[DFT-LDA] boron nitride (BN), 2D slab: IP = 6.08 eV
[r²SCAN] MoO2, sheet: IP = 6.94 eV
[GGA-PBE] GeSi2 (space group C2/m), (001) surface, 3.8 Å film, hydrogen-capped: IP = 4.98 eV
[HSE06@PBE] NaAg2SbS4 (100) surface (space group I-42m), 6.1 Å film: IP = 5.96 eV